DFT results

crystal	symmetry	case	theory	remark	result
Sr2CN2ClBr	#8	-	DFT-PBEsol	-	elastic Debye temperature θD 255.8 K
BaMgCu2	#166	using the BaMgAu2 cell parameters	DFT-r2SCAN	-	average nearest-neighbor distance 2.838 Å; mean bond length between the Cu site and its 10 nearest neighbours 3.079 Å
V6CoPd	#200	-	DFT-PBEsol	doubtful	room-temperature resistivity 117 μΩ·cm
VTaNbC3	#44	-	DFT-HSE06	doubtful: it includes the strain energy of another functional's geometry	formation energy from the elements -0.6 eV/atom
In2MnZnF6	Fm-3m	+2% biaxial strain in the (110) plane, other dimensions held	PBEsol+DMFT	-	calculated band gap 3.6 eV
ordered Mg0.5Hg0.5SnP2	#82	-1.6% uniaxial deformation along [001]	MACE-MPA-0 (machine-learned potential)	without LO-TO splitting	highest optical phonon frequency at Γ 346 cm-1
HgCd3S3Se	R3m	-	PET-OMAD-S (machine-learned potential)	without LO-TO splitting	highest optical phonon frequency at Γ 289 cm-1
Ca4Pd4LiZn	#12	-	DFT-r2SCAN	-	mean bond length between the Li site and its 4 nearest neighbours 2.639 Å